| Crystal | Space group | Method | Remark | net spin moment [μ_B/atom] |
|---|---|---|---|---|
| CuCdIn4 intermetallic | P4/mcc, #124 | r2SCAN+rVV10 | - | 0.00 |
| D019 Fe3Ga | - | GGA-PBEsol | - | 1.58 |
| Ti2S3 (titanium sulfide) | C2/m, #12 | r²SCAN | - | 0.00 |
| CaCuAs2O7 | P21/c, #14 | GGA-PBEsol | - | 0.00 |
| Cs2TiGe3O9 | P63/m | r²SCAN | - | 0.00 |
| Ba7Bi4O | C2/m | r2SCAN+rVV10 | - | 0.00 |
| GaSiO3 | I41/a | r²SCAN | - | 0.00 |
| Ca2AuSi3 | Fmmm | r²SCAN | - | 0.00 |
| NaAg4Zn7In4Te16 | I-4, #82 | HSEsol | - | 0.00 |
| CoIn31Sn16Se16 (cobalt indium tin selenide) | P2, #3 | r2SCAN+rVV10 | - | 0.00 |
| ZrRhSb | F-43m | r2SCAN+rVV10 | - | 0.00 |
| CdZnSb2 (cadmium zinc antimonide) | P212121, #19 | r²SCAN | - | 0.00 |
| PrCoSbH | P4/nmm, #129 | r²SCAN | 4f moments left out | 0.00 |
| Ta2Sb4O11 | P-1, #2 | r²SCAN | - | 0.00 |
| BaPb3O4 (barium lead oxide) | P-62c, #190 | r2SCAN+rVV10 | - | 0.00 |
| Zr8BC7 | Fm-3m, #225 | r²SCAN | - | 0.00 |